First-principles data

Calculations on the recoil ejection of H from the surface of H-terminated Si(111) (one H per surface Si atom) (PKA: outermost H with 1 H–Si bond to the surface, direction: outward normal, cell: 1.15 nm², temperature: 0 K) with r²SCAN (remark: this method missed its lab check on differences between elements' cohesive energies) yield an energy cost of removing a neutral hydrogen atom with all atomic positions fixed of 3.51 eV. With PBEsol on r2SCAN geometries, we obtain for the recoil ejection of SiF from the surface of β-Si3N4(0001) with 6.0 F and 6.0 NH per nm² (kick 25° from the outward normal at a random open azimuth to the group SiF as a whole, which has 3 Si-N bonds to the surface and whose Si lies 1.28 Å below the highest atom, 1.50 nm² cell at 0 K) (remark: not checked against measurements) a single-point removal energy of neutral SiF with no geometry optimization of 13.35 eV.